Simulation summary

DFT (PBEsol) run on PdPt₃Te₅Se₃ (#146) finished: formation energy = -0.28 eV/atom
DFT (PBEsol) run on Al₂S₂Te (#109) finished: formation energy = -0.86 eV/atom
BEEF-vdW run on KRhSe2 (R3m) finished: formation energy = -0.70 eV/atom
PET-MAD-S 1.6 (machine-learned potential) run on Sc₄C₂SbTe (#187) finished: formation energy = -0.98 eV/atom
r2SCAN meta-GGA run on Cs₂TaF₂Br₄ (#12) finished: formation energy = -2.22 eV/atom
r²SCAN+rVV10 run on ZrPtS₃Te (#156) finished: formation energy = -1.12 eV/atom
r2SCAN meta-GGA run on Hf₃VSe₆Te₂ (#6), two-dimensional structure, 1 layer (remark: doubtful: it includes the strain energy of another functional's geometry) finished: formation energy = -1.19 eV/atom
DFT (PBEsol) run on CaRh2Ge2 (I4/mmm) finished: formation energy = -0.83 eV/atom
PET-OMAD-S+D3(BJ) (machine-learned potential) run on Sr₂MgH₆ (#164) finished: formation energy = -0.56 eV/atom
MACE-MPA-0 (machine-learned potential) run on Y₂Pd₅Si₂ (#123) finished: formation energy = -0.94 eV/atom
SevenNet-0 (machine-learned potential) run on OsRu₈As₆ (#148) finished: formation energy = -0.05 eV/atom
DFT-LDA run on YRh₂Zn₄ (#136) (remark: doubtful: it includes the strain energy of another functional's geometry) finished: formation energy = -0.43 eV/atom